DFT results

Task: estimate the vdW-DF-cx result for the (110) facet of BiIrSc in No. 216 (film 11.3 angstroms in thickness).
Answer: E_vac − E_F 4.12 eV

Q: What does HSE06 give for a (001) thin film of AlGaSc (film thickness ~8 Å, plane indexed on the ordered lattice, Cd replacing the outermost Ga atoms)?
A: The E_vac − E_F is 3.65 eV.

Q: What does PBEsol give for the (110) facet of Al2Ge4Sr3 in No. 12 (film 7.9 angstroms in thickness)?
A: The E_vac − E_F is 3.06 eV.

Task: estimate the PBEsol result for the (11-20) facet of MoV6 in No. 148 (film 11.1 angstroms in thickness).
Answer: E_vac − E_F 4.20 eV

Task: estimate the r2SCAN result for the (10-11) facet of Co2Ni2Pd in No. 166 (film 6.6 angstroms in thickness).
Answer: E_vac − E_F 4.62 eV

Q: What does mBEEF give for the (110) facet of MgPt4Sc5 in No. 123 (film 9.4 angstroms in thickness)?
A: The E_vac − E_F is 3.76 eV.

Task: estimate the r2SCAN result for the (010) facet of Ca2RuSi2 in No. 12 (film 6.4 angstroms in thickness).
Answer: E_vac − E_F 3.60 eV

Task: estimate the HSE06 result for a (010) thin film of GaGe3Ti2 (film thickness ~11 Å, plane indexed on the ordered lattice, Nb replacing the outermost Ti atoms).
Answer: E_vac − E_F 4.54 eV